DFT results

We ran r2SCAN+D3(BJ)-ATM on a neutral As vacancy (site 3 of 3) in In3GaP2As2 [P-4m2] (32-atom cell, from the pure elements) and found that its E_f is 2.68 eV. We ran vdW-DF2 on the (100) face of niobium tungsten germanide (Nb4WGe3) [#140] (thickness t = 10.0 Å) and found that its electronic density of states near the Fermi level (within about 0.2 eV) is 0.776 states/eV per atom. We ran DFT (PBEsol) on a neutral C interstitial in Tc2P3 [C2/m] (30-atom cell, P-rich) and found that its E_f is 3.45 eV. When the neutral point defect Va_La (site 1 of 3) in lanthanum indium oxide (La3InO3) [#12] (28-atom supercell, elemental reference states) is calculated with DFT (PBEsol) (remark: doubtful: it relaxed to a cell whose proportions differ from the given one's by over 8%), the E_f is 2.89 eV.